Calculated properties

formula & case & functional & remark & result \\
\hline
interstitial boron just below the copper (100) surface & 1.7 B atoms/nm², most stable site 2.15 to 4.3 Å deep & rev-vdW-DF2 & - & maximum host-atom displacement Δr_max 0.28 Å; strain energy in the host matrix 0.60 eV \\
subsurface F interstitial in Al-terminated γ-TiAl(110) & indices of the four-atom cell, the most weakly bound atom of an adsorbed layer of 10.2 F atoms/nm² (7 per cell), with the others left on the surface, most stable site up to 2.15 Å deep & rev-vdW-DF2 & metastable, as a structure with another adatom moved lies lower & max. host atom displacement (combined effect of all F in the cell) 0.82 Å; host deformation energy E_def (per cell, all F atoms combined) 3.30 eV \\
Si/Ti-terminated TiSi(210) with O at the transition state for inward diffusion & axes b < c < a, 1.0 O atoms/nm², between its most stable site up to 2.15 Å deep and that 2.15 to 4.3 Å deep & rev-vdW-DF2 & - & maximum host-atom displacement Δr_max 0.58 Å; strain energy in the host matrix 1.44 eV \\
atomic nitrogen incorporated interstitially just below the Si-terminated (011) facet of IrSi & axes b < a < c, the most weakly bound atom of an adsorbed layer of 5.1 N atoms/nm² (4 per cell), with the others left on the surface, most stable site up to 2.15 Å deep & rev-vdW-DF2 & the layer reconstructs the surface, and other reconstructions may be lower; a whole plane shifted sideways, so it may depend on the slab's size; metastable, as a structure with another adatom moved lies lower & max. host atom displacement (combined effect of all N in the cell) 1.21 Å; host deformation energy E_def (per cell, all N atoms combined) 5.66 eV \\
atomic fluorine incorporated interstitially just below the Sc-terminated (010) facet of ScSi & axes c < a < b, the most weakly bound atom of an adsorbed layer of 5.2 F atoms/nm² (3 per cell), with the others left on the surface, most stable site up to 2.15 Å deep & rev-vdW-DF2 & - & max. host atom displacement (combined effect of all F in the cell) 0.53 Å; host deformation energy E_def (per cell, all F atoms combined) 2.01 eV \\
subsurface interstitial N beneath the Mo/Si-terminated tetragonal MoSi2(110) surface & 1.9 N atoms/nm², most stable site up to 2.15 Å deep & rev-vdW-DF2 & a host atom moved far off its site & maximum host-atom displacement Δr_max 1.33 Å; strain energy in the host matrix 1.57 eV \\